Computed values

When sulfur solute at the Σ11[1-10](332) symmetrical tilt grain boundary in face-centered cubic copper (energetically preferred site, 1.20 nm² of boundary area per solute atom) is calculated with r²SCAN, the shortest S-Cu distance from the solute is 2.23 Å, the Bader charge of the S solute is -0.83 e and the Voronoi volume of the S solute is 10.3 Å³.